formula; case; theory; remark; result
dissociation of adsorbed C2H5 into adsorbed CH3 and adsorbed CH2 on the Ru/Si-terminated (110) surface of CsCl-type RuSi; -; rev-vdW-DF2; not checked against measurements; reaction energy relative to isolated adsorbed species, without coadsorbate interactions 0.66 eV
the reaction Al(CH3CH(CH2)CH3)(Me-amd)* → Al(CH3CH(CH2)CH3)* + Me-amd* on Al/Sc-terminated Al3Sc(111); Me-amd: N,N'-dimethylacetamidinate; rev-vdW-DF2; this method puts whole depositions too far uphill; reaction energy relative to isolated adsorbed species, without coadsorbate interactions 0.06 eV
surface step RhH(PF3)4* + H* → Rh(PF3)4* + H2* on the Al/Rh-terminated (110) face of RhAl; -; RPBE//rev-vdW-DF2; this method puts whole depositions too far uphill; reaction energy relative to isolated adsorbed species, without coadsorbate interactions 0.31 eV
a-Si2N2O; reaction Si-N + H2O → Si-OH + H-N of one molecule with one Si-N bond, lowest found in a search over such bonds; r2SCAN+rVV10; "this method missed its lab check on reaction energies; a learned potential made the glass"; overall reaction energy from the free gas molecule and guest-free glass to the product (negative if downhill) -1.98 eV